Simulation summary

PBEsol+D3(BJ) gives Ga2PAs in P3m1 a cell volume per atom of 21 Å3/atom.